r²SCAN with the coupling to phonons gives Zr8Tc [C2/m] (spin-orbit: if heavy) a Sommerfeld coefficient γ (r2SCAN, SOC-corrected where applicable) of 31.22 mJ/(mol K²).
r²SCAN with the coupling to phonons gives TiNb2C3 [I4_1/amd] a Sommerfeld coefficient γ (r2SCAN, SOC-corrected where applicable) of 7.08 mJ/(mol K²).
r²SCAN with the coupling to phonons gives PdV2Se6 [C2/m] a Sommerfeld coefficient γ (r2SCAN, SOC-corrected where applicable) of 9.46 mJ/(mol K²).
Eliashberg theory (on r²SCAN's linear response, with PBEsol's spin-orbit correction) predicts that TaNbC2 [P6_3/mmc] has a Sommerfeld coefficient γ (r2SCAN, SOC-corrected where applicable) of 2.11 mJ/(mol K²), a r2SCAN superconducting critical temperature from the anisotropic Eliashberg equations with any spin–orbit coupling (SOC) correction applied of 0.0 K, an electron-phonon coupling parameter λel-ph of 0.30, a Tc (iso. Eliashberg, r2SCAN, incl. any SOC correction) of 0.0 K, a λ⟨ω²⟩ (r2SCAN, with any SOC correction) of 633 meV² and an ω_log (r2SCAN, with any SOC correction) of 30.2 meV.